Simulation summary

aqueous [Ga(C3H6NO3)(H2O)4]²⁺, octahedral, singlet, ligand bound by 1 amine N and 1 carboxyl O, protonated at alcohol O; ligand, in any protonation state: L-serinate | B3LYP-D4/C-PCM with no outer waters | Ga–O(carboxyl) distance: 1.940 Å | distance from the Ga center to the coordinated amine nitrogen: 2.045 Å | shortest Ga–OH2 bond length: 2.018 Å | Ga–H2O bond length (max): 2.039 Å